DFT results

Q: What does r2SCAN on r2SCAN+rVV10 geometries give for a surface Rh atom (bonded to H and 9 Rh, and to Si of the adsorbate; 0.1 Å above the adsorbate-free surface's top heavy atom; one of 2 alike) beside intact adsorbed SiH2 on bare Rh(111) (coverage 1.01 per nm²) (remark: partly dissociated, with a bond stretched by over 18%; at best metastable, as a reacted form is lower)?
A: The Bader charge of Rh (ground state) is -0.20 e and the Bader charge of Rh (with the core hole, counting its charge) is -0.27 e.

Q: What does r²SCAN give for an extra Rh atom in methyl-doped organosilicate glass (SiCOH) at one CH3 to three Si (charge +1, mean over cells' lowest sites) (remark: the glass is a bond-switching model)?
A: The Bader charge of Rh is 0.72 e and the net spin moment is 2 μB.